Computed values

compound; symmetry; theory; result
(11-23)-oriented Ga2Se2S surface; R3m, rhombohedral; r2SCAN+rVV10; surface energy σ 0.45 J m-2
CsTa3TeSe2S3; Amm2; r2SCAN; net magnetic moment μ 0.00 Bohr magnetons per atom